crystal, symmetry, system, theory, IP [eV]
monoclinic CaBi2O4 (001) surface, C2/m, film 6.1 angstroms in thickness, HSE06, 6.26